Within r²SCAN+D3(BJ), monoclinic As₂Te₂S (C2/m, no. 12) is found to have an E_form of 0.0 eV per atom.